Task: estimate the r2SCAN result for a defect pair of Mg substituting for In and a P-on-In antisite defect in cubic indium monophosphide [F4̄3m] (charge +1, Cs symmetry, local vibrational mode: the 4th highest of 12 found about its light atoms) (remark: further local modes may be missing).
Answer: ω_harm 376 cm⁻¹

Task: estimate the HSE06 at r²SCAN's lattice result for Al on Hf's site next to Si on Hf's site in HfZrO4 [Pc] (polar orthorhombic phase, Hf and Zr in alternate (001) planes, charge -1, C1 symmetry, local vibrational mode: the highest of 3) (remark: its lab check passed, but had no case like this).
Answer: ω_harm 921 cm⁻¹

Q: What does r²SCAN+rVV10 give for the band of the antisymmetric deformation of CH3 bonded to Si (6 modes per cell) at the reacting site after the step O-H* + SiMe3(NMe2) → O-SiMe3* + HNMe2 on alpha-quartz SiO₂(101̄0) carrying 7.6 vicinal silanols per square nanometre (1.3 nm² surface cell) (remark: such values missed their lab check in r2SCAN+rVV10; the product may have lower forms)?
A: The intensity-weighted ⟨ν̃_harm⟩ is 1452 cm⁻¹ and the harmonic vibrational frequency upon H-to-D isotopic substitution is 1048 cm⁻¹.

Task: estimate the rev-vdW-DF2 result for the band of the Si-N stretch of NH2 bonded to Si (mixed with the motion of the slab's own bonds; 5 modes per cell) at the reacting site before the step Ru(dmbd)(CO)3 → Ru(dmbd)(CO)2* + CO (dmbd = 2,3-dimethylbutadiene) on (0001)-oriented β-Si₃N₄ with 6.0 NH₂ and 6.0 NH surface species per nm² (1.5 nm² surface cell) (remark: such values missed their lab check in r2SCAN+rVV10).
Answer: intensity-weighted ⟨ν̃_harm⟩ 809 cm⁻¹

Task: estimate the r²SCAN+rVV10 result for the band of the symmetric Mo-O stretch of O bonded to Mo and Si (mixed with the Si-O stretch of O bonded to Mo and Si; one mode per cell) at the reacting site after the step O-H* + O-MoO2Cl* → (O)2MoO2* + HCl (earlier: MoO2Cl2 binds at O-H and loses Cl as HCl) on dimerized Si(100)-(2×1) slab with one Si–OH and one Si–H bond per dimer (all Si–OH on the same side of the row) (1.2 nm² surface cell) (remark: the product may have lower forms).
Answer: harmonic vibrational wavenumber ν̃ 600 cm⁻¹ and harmonic vibrational frequency upon H-to-D isotopic substitution 600 cm⁻¹

Q: What does rev-vdW-DF2 give for the band of the C-H stretch of CH2 bonded to C and two Ru (the higher in wavenumber of 2 such; 2 modes per cell) at the reacting site after the step Et* → CH2=CH2* + H* (earlier: Et is adsorbed alone) on bare Ru(0001) (1.0 nm² cell) (remark: such values missed their lab check in r2SCAN+rVV10; the product may have lower forms)?
A: The intensity-weighted ⟨ν̃_harm⟩ is 3036 cm⁻¹.

Task: estimate the PBEsol result for the band of the Hf-Cl stretch of Cl bonded to Hf (one mode per cell) at the reacting site after the step O-H* + HfCl4 → O-HfCl3* + HCl on OH-terminated amorphous Al₂O₃ (7.2 OH nm⁻²) (1.1 nm² surface cell) (remark: such values missed their lab check in r2SCAN+rVV10; one small patch, and a learned potential made the glass; other bonds also changed, which the equation doesn't show; the product may have lower forms; less sure, as it couples to atoms that were held).
Answer: harmonic vibrational wavenumber ν̃ 348 cm⁻¹

Task: estimate the RPBE at r²SCAN's lattice result for a defect pair of P substituting for Si and vanadium substituting for Si in 4H-carborundum (4H polytype, charge 0, C1 symmetry, local vibrational mode: the only one, mostly of atoms other than the defect's P, in a phonon gap) (remark: its lab check passed, but had no case like this).
Answer: ω_harm 661 cm⁻¹

Task: estimate the HSE06 at r²SCAN's lattice result for F on O's site next to Si on Y's site in cubic Y2O3 [Ia-3] (charge 0, C1 symmetry, local vibrational mode: the 2nd highest of 3) (remark: its lab check passed, but had no case like this).
Answer: ω_harm 759 cm⁻¹

Q: What does r2SCAN give for a defect pair of Si substituting for Ga and a Ga vacancy in alpha-gallium mononitride (charge 0, C1 symmetry, local vibrational mode: the 5th highest of 7, in a phonon gap) (remark: its lab check passed, but had no case like this; the ground state's spin is unsure)?
A: The ω_harm is 452 cm⁻¹, the wavenumber ν̃ in the harmonic approximation (Si-30 replacing Si-28 on the defect's Si site) is 449 cm⁻¹ and the harmonic frequency ω with nitrogen-15 substituted for one nitrogen-14 atom at a distance of 1.70 Å from the defect's silicon is 447 cm⁻¹.

Task: estimate the PBEsol at r²SCAN's lattice result for Ge on C's site next to N on C's site in C [Fd-3m] (charge -1, Cs symmetry, local vibrational mode: the only one).
Answer: ω_harm 1450 cm⁻¹

Task: estimate the PBEsol result for the band of the umbrella of CH3 bonded to Si (3 modes per cell) at the reacting site after the step O-H* + SiMe3(NMe2) → O-SiMe3* + HNMe2 on Si₀.₅Ge₀.₅(100) with OH on the Si atom and H on the Ge atom of every dimer, alternating sides along the row (1.2 nm² surface cell) (remark: one random arrangement of the alloy; the product may have lower forms).
Answer: intensity-weighted ⟨ν̃_harm⟩ 1198 cm⁻¹

Task: estimate the rev-vdW-DF2 result for the band of the bend of SH bonded to Zn (one mode per cell) at the reacting site before the step S-H* + MoO2Cl2 → S-MoO2Cl* + HCl on zinc-blende ZnS(110), with one H2S for each top Zn, a third of them split into SH and H (1.2 nm² cell).
Answer: harmonic vibrational wavenumber ν̃ 568 cm⁻¹

Task: estimate the PBEsol result for the band of the O-H stretch of hydrogen-bonded OH bonded to three Mg (the higher in wavenumber of 2 such; one mode per cell) at the reacting site after the step O-H* + Hf(NMe2)4 → O-Hf(NMe2)3* + HNMe2 on hydroxylated MgO(111), with 13.1 bridging OH per nm² (0.9 nm² cell) (remark: such values missed their lab check in r2SCAN+rVV10; the product may have lower forms).
Answer: harmonic vibrational wavenumber ν̃ 3433 cm⁻¹

Task: estimate the rev-vdW-DF2 result for the band of the Si-Cl stretch of Cl bonded to Si (the lower in wavenumber of 2 such; one mode per cell) at the reacting site after the step O-Si(SiCl3)Cl2* + H2O → O-Si(SiCl3)Cl(OH)* + HCl (earlier: Si2Cl6 binds at O-H and loses Cl as HCl; SiCl3 = trichlorosilyl) on OH-terminated amorphous InGaZnO₄ (6.9 OH nm⁻²) (1.2 nm² surface cell) (remark: such values missed their lab check in r2SCAN+rVV10; one small patch, and a learned potential made the glass; the product may have lower forms).
Answer: harmonic vibrational wavenumber ν̃ 427 cm⁻¹

Q: What does r2SCAN give for the H interstitial in calcium difluoride (CaF₂) [Fm3̄m] (charge +1, D2h symmetry, local vibrational mode: the 2nd highest of 3, a bend or wag of H across its bonds to F and F)?
A: The ω_harm is 1634 cm⁻¹ and the wavenumber ν̃ in the harmonic approximation for ²H on the defect's H site is 1162 cm⁻¹.